## Ba(BrO3)2 (space group C2/c)
a search for surface states (r2SCAN) results
remark: may differ on a face or cut of like energy
calculated intrusion of empty surface bands into the bulk gap: 0.04 eV
calculated extent of occupied surface states into the band gap: 0.07 eV
calculated total extent of surface states into the band gap: 0.11 eV

## InGaBr3 (space group P21/c)
a search for surface states (r2SCAN+rVV10) results
remark: may differ on a face or cut of like energy
calculated intrusion of empty surface bands into the bulk gap: 0.05 eV
calculated extent of occupied surface states into the band gap: 0.00 eV
calculated total extent of surface states into the band gap: 0.05 eV

## chrysoberyl (beryllium aluminate)
a search for surface states (r2SCAN) results
remark: may differ on a face or cut of like energy
calculated intrusion of empty surface bands into the bulk gap: 2.35 eV
calculated extent of occupied surface states into the band gap: 1.39 eV
calculated total extent of surface states into the band gap: 3.74 eV

## ordered CdTe0.2S0.8 (space group No. 119)
a search for surface states (r2SCAN) results
remark: may differ on a face or cut of like energy
calculated intrusion of empty surface bands into the bulk gap: 0.00 eV
calculated extent of occupied surface states into the band gap: 0.00 eV
calculated total extent of surface states into the band gap: 0.00 eV

## AgCuCdSiTe4 (space group No. 82)
a search for surface states (r2SCAN+rVV10) results
remark: may differ on a face or cut of like energy
calculated intrusion of empty surface bands into the bulk gap: 0.14 eV
calculated extent of occupied surface states into the band gap: 0.00 eV
calculated total extent of surface states into the band gap: 0.14 eV

## ordered Cd0.2Zn0.8Se (space group No. 160)
a search for surface states (r2SCAN+rVV10) results
remark: may differ on a face or cut of like energy
calculated intrusion of empty surface bands into the bulk gap: 0.00 eV
calculated extent of occupied surface states into the band gap: 0.00 eV
calculated total extent of surface states into the band gap: 0.00 eV

## barium digermanate (BaGe2O5) (space group No. 64)
a search for surface states (r2SCAN) results
calculated intrusion of empty surface bands into the bulk gap: 0.00 eV
calculated extent of occupied surface states into the band gap: 0.01 eV
calculated total extent of surface states into the band gap: 0.01 eV

## magnesium oxide (MgO) (space group No. 221)
a search for surface states (r2SCAN) results
remark: a learned potential puts a cut that couldn't be used 0.75 J/m² lower; the crystal distorts in a learned potential
calculated intrusion of empty surface bands into the bulk gap: 1.27 eV
calculated extent of occupied surface states into the band gap: 0.29 eV
calculated total extent of surface states into the band gap: 1.56 eV